DD-RSH-CAM with spin-orbit coupling predicts that ZrSrO3 in #63 has a theoretical excess of the smallest direct bandgap over the fundamental bandgap at the DD-RSH-CAM level of 0.00 eV.